Computed values

| crystal | case | functional | remark | result |
|---|---|---|---|---|
| hydroxylated α-Al₂O₃(0001) (15.3 bridging OH/nm²) | C atom (in C2H5Al; bonded to 2 H, C and Al) of the adsorbed product of the step O-H* + O-AlEt2* → (O)2AlEt* + C2H6 (earlier: AlEt3 monomer binds at O-H and loses Et as C2H6), areal coverage of 0.73 per square nanometer | r²SCAN+rVV10 | the product may have lower forms | bond length C-H 1.10 Å; bond length C-C 1.54 Å; bond length C-Al 1.95 Å; height above the adsorbate-free surface's top heavy atom 3.0 Å |
| clean Ru(0001) | C atom (in C4H10AlO; bonded to 3 H and C; one of 2 alike) of reacted AlMe2(OiPr) (split into C4H10AlO (on Ru) and CH3 (on Ru)), areal coverage of 0.99 per square nanometer | r²SCAN+rVV10 | other products may be lower | bond length C-H 1.09 Å; bond length C-C 1.51 Å; height above the adsorbate-free surface's top heavy atom 4.1 Å |
| hydroxylated monoclinic HfO2(-111), with 2.3 terminal OH and 2.3 bridging OH per nm² | C atom (bonded to 3 H and Al) of intact adsorbed AlMe3, coverage 0.76 per nm² | r²SCAN+rVV10 | - | bond length C-H 1.10 Å; bond length C-Al 2.00 Å; height above the adsorbate-free surface's top heavy atom 2.5 Å |
| hydroxylated bixbyite In2O3(111), with 3.4 bridging OH per nm² | C atom (in CH3O3S; bonded to 3 H and S) of the adsorbed product of the step OH* + MeSO3H → O3SMe* + H2O, coverage 0.56 per nm² | r²SCAN+rVV10 | the product may have lower forms | bond length C-H 1.09 Å; bond length C-S 1.76 Å; height above the adsorbate-free surface's top heavy atom 2.8 Å |
| a-SiO₂ (4.1 OH/nm²) | C atom (in a molecule with no bond to the surface; bonded to H, 2 C and Hf; one of 8 alike) of intact adsorbed Hf(MeCp)2Me(OMe), areal coverage of 0.69 per square nanometer | r²SCAN+rVV10 | one small patch, and a learned potential made the glass; the surface is metastable, as it has a lower form | bond length C-H 1.08 Å; shortest bond length C-C 1.41 Å; longest bond length C-C 1.42 Å; bond length C-Hf 2.55 Å; height above the adsorbate-free surface's top heavy atom 1.3 Å |
| bare amorphous InGaZnO4 | C atom (in C4H10Al; bonded to 2 H, C and Al; C-C 1.54 Å, C-Al 1.99 Å) of reacted AlEt3 (split into C4H10Al (on O) and C2H5 (on Ga)), coverage 0.86 per nm² | r²SCAN+rVV10 | one small patch, and a learned potential made the glass; other products may be lower | bond length C-H 1.10 Å; height above the adsorbate-free surface's top heavy atom 0.5 Å |
| bare Mo(110) | C atom (bonded to H and 2 C, and to Mo of the surface) of intact adsorbed CoCp2, coverage 0.89 per nm² | r²SCAN+rVV10 | partly dissociated, with a bond stretched by over 18% | bond length C-H 1.08 Å; shortest bond length C-C 1.45 Å; longest bond length C-C 1.47 Å; bond length C-Mo (to the surface) 2.24 Å; height above the adsorbate-free surface's top heavy atom 2.3 Å |
| gaseous hydroxytrimethylsilane (SiMe3(OH)) | C atom (bonded to 3 H and Si; one of 3 alike), molecule in isolation | r²SCAN+rVV10 | - | bond length C-H 1.09 Å; bond length C-Si 1.87 Å |
| Cl-terminated Si(100)-(2×1) (one Cl per dimer atom) | C atom (bonded to H and 2 N) of intact adsorbed imidazole, areal coverage of 0.85 per square nanometer | r²SCAN+rVV10 | a bond of the surface opens | bond length C-H 1.08 Å; bond length C-N 1.33 Å; height above the adsorbate-free surface's top heavy atom 0.1 Å |
| clean (110) surface of RuAl | C atom (in CH3AlCl; bonded to 3 H and Al) of reacted AlMeCl2 (split into CH3AlCl (on Ru) and Cl (on Al and Ru)), areal coverage of 1.00 per square nanometer | r²SCAN+rVV10 | other products may be lower | bond length C-H 1.09 Å; bond length C-Al 1.95 Å; height above the adsorbate-free surface's top heavy atom 3.8 Å |
| clean m-ZrO₂(-111) | C atom (bonded to 3 H and C; one of 2 alike) of intact adsorbed iPrOH, areal coverage of 0.75 per square nanometer | r²SCAN+rVV10 | - | bond length C-H 1.09 Å; bond length C-C 1.51 Å; height above the adsorbate-free surface's top heavy atom 3.0 Å |
| bare Cu(111) | C atom (in C5H5Mg; bonded to H, 2 C and Mg; one of 5 alike) of reacted MgCp2 (split into C5H5Mg (on Cu) and C5H5 (on Cu)), coverage 1.14 per nm² | r²SCAN+rVV10 | other products may be lower | bond length C-H 1.08 Å; bond length C-C 1.42 Å; bond length C-Mg 2.34 Å; height above the adsorbate-free surface's top heavy atom 4.2 Å |
| clean Rh(111) | C atom (bonded to H, N and C, and to Rh of the surface; one of 2 alike) of intact adsorbed pyridine, areal coverage of 1.01 per square nanometer | r²SCAN+rVV10 | - | bond length C-H 1.09 Å; bond length C-N 1.39 Å; bond length C-C 1.43 Å; bond length C-Rh (to the surface) 2.18 Å; height above the adsorbate-free surface's top heavy atom 2.1 Å |
| gaseous tris(diethylamido)gallium (Ga(NEt2)3) | C atom (bonded to 2 H, N and C; one of 6 alike), molecule in isolation | r²SCAN+rVV10 | - | bond length C-H 1.10 Å; bond length C-N 1.45 Å; bond length C-C 1.52 Å |
| gaseous tris(isopropylcyclopentadienyl)lanthanum (La(iPrCp)3) | C atom (bonded to H and 3 C; one of 3 alike), isolated molecule | r²SCAN+rVV10 | - | bond length C-H 1.10 Å; shortest bond length C-C 1.51 Å; longest bond length C-C 1.53 Å |
| clean (10-10) surface of AlN | C atom (bonded to 3 H and Ga; one of 2 alike) of intact adsorbed GaMe3, areal coverage of 1.08 per square nanometer | r²SCAN+rVV10 | partly dissociated, with a bond stretched by over 18%; at best metastable, as a reacted form is lower | bond length C-H 1.09 Å; bond length C-Ga 1.96 Å; height above the adsorbate-free surface's top heavy atom 2.8 Å |
| β-Si₃N₄(0001) surface with 6.0 NH₂ and 6.0 NH groups per nm² | C atom (in C8H10O2Ru; bonded to 2 H, C and Ru; one of 2 alike) of the adsorbed product of the step Ru(dmbd)(CO)3 → Ru(dmbd)(CO)2* + CO (dmbd = 2,3-dimethylbutadiene), areal coverage of 0.67 per square nanometer | r²SCAN+rVV10 | the product may have lower forms | bond length C-H 1.08 Å; bond length C-C 1.44 Å; bond length C-Ru 2.20 Å; height above the adsorbate-free surface's top heavy atom 2.6 Å |
| hydroxylated (001) surface of anatase TiO₂ with 4.7 terminal OH groups per nm² | C atom (in C9H21O6Ti; bonded to H, O and 2 C; one of 2 alike) of the adsorbed product of the step O-Ti(OiPr)3* + O3 → O-Ti(OiPr)2(OCMe2-OOOH)* (earlier: Ti(OiPr)4 binds at O-H and loses OiPr as iPrOH), areal coverage of 0.78 per square nanometer | r²SCAN+rVV10 | the real surface's full reconstruction is left out; the product may have lower forms | bond length C-H 1.10 Å; bond length C-O 1.42 Å; bond length C-C 1.52 Å; height above the adsorbate-free surface's top heavy atom 2.9 Å |
| clean Ir(111) | C atom (bonded to 3 H and C; one of 2 alike) of intact adsorbed AlMe2(OiPr), areal coverage of 0.98 per square nanometer | r²SCAN+rVV10 | partly dissociated, with a bond stretched by over 18% | bond length C-H 1.09 Å; bond length C-C 1.51 Å; height above the adsorbate-free surface's top heavy atom 3.7 Å |
| gaseous N,N'-dimethylacetamidine (HMe-amd) | C atom (bonded to 3 H and C), molecule in isolation | r²SCAN+rVV10 | - | bond length C-H 1.09 Å; bond length C-C 1.50 Å |
| clean (110) surface of GaAs | C atom (in CH3; bonded to 3 H, and to Ga of the surface) of reacted InMe3 (split into C2H6In (on As) and CH3 (on Ga)), areal coverage of 0.74 per square nanometer | r²SCAN+rVV10 | other products may be lower | bond length C-H 1.09 Å; bond length C-Ga (to the surface) 1.97 Å; height above the adsorbate-free surface's top heavy atom 1.5 Å |
| clean W(110) | C atom (bonded to H, 2 C and Ru; C-C 1.41 to 1.43 Å, C-Ru 2.32 Å; one of 2 alike) of intact adsorbed Ru(EtCp)2, areal coverage of 0.88 per square nanometer | r²SCAN+rVV10 | partly dissociated, with a bond stretched by over 18% | bond length C-H 1.08 Å; height above the adsorbate-free surface's top heavy atom 3.9 Å |
| gaseous tris(acetylacetonato)cobalt (Co(acac)3) | C atom (bonded to 3 H and C; one of 6 alike), molecule in isolation | r²SCAN+rVV10 | - | bond length C-H 1.09 Å; bond length C-C 1.50 Å |
| clean (100) facet of the cubic polymorph of TaN (distorted structure) | C atom (in C3H5O2; bonded to 3 H and C) of reacted EtCOOH (split into C3H5O2 (on Ta) and H (on Ta)), areal coverage of 0.65 per square nanometer | r²SCAN+rVV10 | the thin slab distorts; the surface is metastable, as it has a lower form; other products may be lower | bond length C-H 1.09 Å; bond length C-C 1.52 Å; height above the adsorbate-free surface's top heavy atom 4.2 Å |
| gaseous bis(1-dimethylamino-2-propoxo)nickel (Ni(dmap)2) | C atom (bonded to 3 H and C; one of 2 alike), molecule in isolation | r²SCAN+rVV10 | - | bond length C-H 1.09 Å; bond length C-C 1.52 Å |
| clean NiSi(010) surface (indexed in Pnma with b as the shortest axis) | C atom (in CH3AlCl; bonded to 3 H and Al) of reacted AlMe2Cl (split into CH3AlCl (on Ni and Si) and CH3 (on Si)), areal coverage of 0.89 per square nanometer | r²SCAN+rVV10 | the thin slab distorts; the surface is metastable, as it has a lower form; other products may be lower | bond length C-H 1.09 Å; bond length C-Al 1.94 Å; height above the adsorbate-free surface's top heavy atom 3.6 Å |